First-principles data

With rev-vdW-DF2//r²SCAN+rVV10, we obtain for Si0.5Ge0.5(100)-(2×1), with one H on each dimer atom, after adsorbing 19.6 O per nm² (1.23 nm² cell) (remark: a rebuilt layer, which a real surface needn't reach; one random arrangement of the alloy; r2SCAN+rVV10 missed its lab check on level shifts) a shift of the vacuum level from the unmodified surface, relative to the potential deep in the slab of 0.35 eV.
With ωB97M-V/SMD//B3LYP-D4 with no outer waters, we obtain for the addition of one C2H4NO2⁻ ligand to [Ce(C2H4NO2)2(H2O)5]⁺ in water to form neutral [Ce(C2H4NO2)3(H2O)3] with loss of 2 H2O (ligand, in any protonation state: glycinate) (remark: this method missed its lab check; the method's mean absolute error on like measurements is 9.3 log units) a decadic logarithm of the complexation constant at 25 °C of 7.4 and a standard reaction free energy ΔG° at 25 °C of -42.3 kJ mol⁻¹.
With rev-vdW-DF2, we obtain for the dissociation of adsorbed CH2CHCH into adsorbed CH2CCH and H on Al(CH3)-precovered Al/Rh-terminated RhAl(110) (5.9 Al(CH3)/nm²) (1.01 nm² surface supercell) (remark: not checked against measurements; the layer rearranges into a higher form than its reference, and a lower one may exist; an adsorbed state may be short-lived) a reaction energy at infinite separation of the adsorbed species of 0.28 eV.
With ωB97X-D3(BJ), we obtain for the gas-phase abstraction Sc(Me-amd)Cp2 + H → Sc(CH3NC(CH2)NCH3)Cp2 + H2 (Me-amd: N,N'-dimethylacetamidinate) a R_C–H (reacting bond in reactant 1) of 1.10 Å, a C–H Mayer bond order in the first reactant (reacting bond) of 0.94, a first reactant's Hirshfeld charge on scandium of 0.42 e and a Hirshfeld atomic charge of the carbon at the reaction centre in the first reactant of -0.10 e.
With r²SCAN, we obtain for Si-site Tc (Tc_Si) in beta-Si3N4 (μ_tot(q = +2) = 1 μB, μ_tot(q = +1) = 2 μB) (remark: one charge would lose its carrier to a band) a ΔQ (+2/+1) of 1.43 amu^½ Å and a maximum atomic displacement between charge states +2 and +1 of 0.11 Å.
Calculations on gaseous Cu(nacnac)(NCMe) (name: (acetonitrile)(N,N'-dimethyl-2,4-pentanediiminato)copper) with ωB97M-V//ωB97X-D3(BJ) (remark: the ion is at best metastable) yield a root-mean-square radius of the excess electron's orbital at the optimized anion geometry of 1.9 Å.
With PBEsol ΔSCF on r²SCAN+rVV10 geometries, we obtain for a surface O atom (bonded to H and Zn, and to Si of the adsorbate; donating an H bond to O; 0.7 Å above the adsorbate-free surface's top heavy atom) beside intact adsorbed SiH2Cl2 on hydroxylated wurtzite ZnO(0001) (5.6 bridging OH/nm²) (at a coverage of 0.92/nm²) (remark: its lab check passed, but had no case like this; the slab has an unscreened polarization field; the slab's own field lowers the top's lines by roughly 0.2 eV against the substrate's; at best metastable, as a reacted form is lower; a bond of the surface opens) a binding energy Eb of the oxygen 1s level with respect to the vacuum level of the surface without adsorbates (calibrated to one measured line) of 534.91 eV and an O 1s binding energy shift relative to the substrate peak of 1.39 eV.
With r²SCAN+rVV10 on rev-vdW-DF2 geometries, we obtain for an ordered monolayer of the thiol C18H38S (R-SH → RS* + ½ H2, R = octadecyl) on clean NiAl(110) surface (areal density 3.46 nm⁻², 2-molecule supercell) (remark: this kind of calculation missed its lab check; such changes were mostly too negative) a work function shift ΔΦ on coating of -1.41 eV.
Calculations on the band of the Si-O stretch of OH bonded to Si (mixed with the motion of the slab's own bonds; 2 modes per cell) at the reacting site before the step O-SiH2I* + H2O → O-SiH2(OH)* + HI (earlier: SiH2I2 binds at O-H and loses I as HI) on Q³ α-cristobalite SiO2(101) surface (4.9 SiOH nm⁻²) (1.6 nm² supercell) with GGA-PBEsol (remark: such values missed their lab check in r2SCAN+rVV10) yield a harmonic freq. (intensity-weighted avg.) of 929 cm-1.
With r²SCAN+rVV10, we obtain for the etch step SF4(g) → F (on 1 Sn) + SF3 (on 1 O) (SF4 breaking its S-F bond) on clean rutile SnO2(110) surface (1.29 nm² supercell) (remark: not checked against measurements; sensitive to the slab's thickness) a reaction energy from separated reactants to product of -2.10 eV.
With ωB97M-V/SMD//B3LYP-D4, we obtain for the Zr-O cleavage reaction in the wet etch of Zr silicate by aqueous HF2⁻ (model cluster ZrF3-OSi(OH)3) (3 additional explicit waters, etchant concentration 1 mol/L, via initial coordination of the entering group to the metal) (remark: this method missed its lab check; the metal has fewer neighbors than in many solids, so may react far more easily than its film; the metal may hold too few waters; ωB97M-V's barriers on metals are below measured ones; forms with a further bridge, which can be much lower, were left out) a Δ‡G at 25 °C (greatest increase from the reactants or any preceding local minimum) of 35.2 kJ mol⁻¹ and a log10(k_Eyring/s⁻¹) per bond at 25 °C with 1 mol/L etchant of 6.6.
Calculations on the reaction Rh(EtCp)(cod)* → Rh(EtCp)* + cod* on Rh(211) precovered with 11.2 H per nm² (1.78 nm² cell, cod: 1,5-cyclooctadiene) with harmonic transition-state theory on rev-vdW-DF2 (remark: this method missed its lab check on clean surfaces' barriers; the barrier may be too high, as the path starts above the reactants' lowest state; a lower path, on which other bonds change too, may exist; DFT didn't follow the whole path; may be too fast, as any rise to the separated fragments isn't counted) yield a common logarithm of the reaction probability per surface collision from the gas phase at 300 °C, layer blocking not included of 0.0.
With DD-PBE0 on HSE06 geometries, we obtain for the Cl-Sc pair (Cl_O–Sc_Zr) in monoclinic ZrO2 (charge -1, spin 1/2, on the O site with 3 Zr at a mean 2.09 Å, about C1 symmetry, nucleus: Zr with 7 O at 2.03 to 2.30 Å, 4.0 Å from the atom with the most spin) (remark: hardly checked against measurements for such a metal; much of the isotropic part may be the PAW potential's error; the isotropic part is numerically unsure by about 3 MHz; the orbital term is left out, and may be large; the isotropic part lacks core polarization) an a_iso(⁹¹Zr) of 4.86 MHz.
With rev-vdW-DF2//r²SCAN+rVV10, we obtain for the ligand transfer F* + HBr → Br* + HF, which hands Br to a top In atom (originally bonded to 6 F) on (01-12)-oriented InF3 surface (surface unit cell of 1.17 nm²) (remark: r2SCAN+rVV10 missed its lab check on barriers) a barrier height measured from the adsorbed state of 0.09 eV, a TS energy relative to separated reactants of -0.23 eV and an activation energy of the reverse reaction, measured from the adsorbed products of 0.83 eV.
With r²SCAN+rVV10, we obtain for a lone Bi ad-atom on Cu(110) (remark: this method missed its lab check on barriers) a lowest hopping diffusion barrier of 0.285 eV and a hopping barrier in the direction with the second-lowest diffusion barrier of 1.374 eV.
With r²SCAN, we obtain for Na on Ca's site next to Y on Ca's site in CaF2 in Fm-3m (in its lowest form at each charge) (remark: not checked against measurements) a relaxation volume ΔV_rel of the 0 charge state of 0.5 Å³, a minimum dE_f/dε over defect orientations for biaxial tensile strain in the (001) plane, charge state 0 of -6 meV/%, a biaxial strain coefficient of the defect formation energy ((001) plane, tensile positive), highest value over all orientations, charge state 0 of -4 meV/%, a lowest slope of formation energy vs. tensile strain among defect orientations, uniaxial stress along [110], charge 0 of -3 meV/% and a dE_f/dε for uniaxial stress ∥ [110] (ε > 0 in tension, q = 0, max. over orientations) of 0 meV/%.
With HSE06-D3(BJ)//r²SCAN+rVV10, we obtain for the etch step HBr(g) → Br (on 1 Al) + H (on 1 O) (HBr splitting its H-Br bond, starting over Al and O) on hydroxylated α-Al2O3(1-102) with 4.1 terminal and 4.1 bridging OH per nm² (1.22 nm² supercell) (remark: not checked against measurements) a reaction energy from separated reactants to product of -1.84 eV.
Calculations on an ordered monolayer of the carboxylic acid C7H6O2 (R-COOH → RCOO* + H*, R = phenyl, H* on a surface anion) on clean MgO(100) surface (areal density 4.55 nm⁻², 2-molecule supercell) with optB88-vdW on rev-vdW-DF2 geometries (remark: this kind of calculation missed its lab check; such changes were mostly too negative) yield a work function change upon coating (vacuum level shift, no band bending) of 0.39 eV.
With HISS + one-dimensional multiphonon theory with HSE06 coupling, we obtain for P on Al's site in wurtzite AlN in P63mc (net spin 1 μB at charge -3 and 0 μB at charge -4) (remark: one charge is never the lowest (negative U); an unsure charge correction; the repulsion is overstated; such values missed their lab check badly, and real capture can be far faster) a direct multiphonon electron capture cross-section at 300 K, charge state -3 of 1.6e-23 cm².
With PBE0-D3(BJ)//ωB97X-D3(BJ), we obtain for the gas-phase dissociative ionization e⁻ + AlMe2(hmds) → AlMe(hmds) + CH3⁺ + 2 e⁻ (hmds: bis(trimethylsilyl)amido) (remark: not checked against measurements) a thermochemical threshold Eth(0 K) of 13.46 eV.
Calculations on an O atom (bonded to 4 In at 2.09 to 2.27 Å) (the higher in coupling of 2 such) in amorphous In2O3 (defect-free, quenched sample 7) with LAK on r²SCAN geometries (remark: such values missed their lab check; a learned potential made the glass) yield a ¹⁷O quadrupole coupling C_Q (eQV_zz/h) of 3.95 MHz.
With PBEsol ΔSCF on HSE06 geometries, we obtain for an O atom (bonded to 2 Si at 1.62 Å with an angle of 138°; 2.2 Å from the defect's centre; 1.8 Å into the amorphous SiO2 from the interface) at a Si dangling bond (backed by two O and one Si) with added Cl (charge 0; 1.8 Å into the amorphous SiO2 from the interface) in a stack of SiO2/Si0.75Ge0.25(110) strained to Si (remark: atoms' shifts narrowly missed their lab check; one small model of the interface) an O 1s chemical shift relative to the same atom in the absence of the defect of 0.17 eV, an initial-state contribution to the O 1s core-level shift relative to the same atom without the defect of 0.17 eV and a final-state contribution to the O 1s core-level shift relative to the same atom without the defect of 0.00 eV.
Calculations on the perovskite modification of KNbO3 (R3m film in (110) orientation, strained 0% along both in-plane directions) with r²SCAN+rVV10 (remark: not checked against measurements; one mode may be slightly unstable) yield an O weight at the valence band maximum (VBM) of 1, a Nb character of the CBM of 0.83 and an O character of the CBM of 0.15.
Calculations on magnesium cluster (n = 4) on a bare TiN(100) substrate (lowest-lying isomer found, unreacted with the support) with GGA-PBEsol (remark: the same calculation in r2SCAN+rVV10 missed its lab check; a larger cell may hold a lower, longer shape) yield an Eb = [n E_adatom/slab − E_cluster/slab − (n − 1) E_slab]/n of 0.61 eV, a detachment energy of one atom to an isolated adatom of 1.12 eV, a ΔE per atom relative to bulk metal of 0.38 eV, an Eb = (E_slab + n E_atom − E_cluster/slab)/n of 1.33 eV and a binding energy relative to separate adsorbed clusters of 2 and 2 atoms (positive if bound) of 1.34 eV.